First-principles data

CdZn4Se4S (Imm2) was studied in r2SCAN meta-GGA, where its modulus of rigidity equals 27 GPa and its E equals 71 GPa.